Computed values

formula	system	theory	remark	min. Mo-Cl bond distance [angstrom]	d_max(Mo–Cl) [angstrom]	d(Mo–O) [angstrom]	shortest adsorbate–surface Mo–Al distance [angstrom]	d_max(Mo–Al) to the surface [angstrom]	vertical offset Δz from the highest non-H atom of the pre-adsorption surface [angstrom]
bare Al(111)	Mo atom (in Cl2MoO2; bonded to 2 Cl and 2 O, and to 3 Al of the surface) of reacted MoO2Cl2 (split into ClMo (on Al), 2 × O (on Al) and Cl (on Al)), coverage 0.91 per nm²	r²SCAN+rVV10	other products may be lower	2.28	2.94	2.31	2.46	2.69	1.8